Computed values

[PBEsol on HSE06 geometries] tetragonal rutile SnO2, Mg replacing Sn, charge -1, spin 1/2, about Cs symmetry, nucleus: Sn with 6 O at 2.01 to 2.14 Å, 2.14 Å from the atom with the most spin (remark: the isotropic part lacks core polarization): isotropic ¹¹⁹Sn hyperfine coupling constant A_iso = 155 MHz, anisotropic ¹¹⁹Sn hyperfine coupling constant b (A∥ = a + 2b) = 3.57 MHz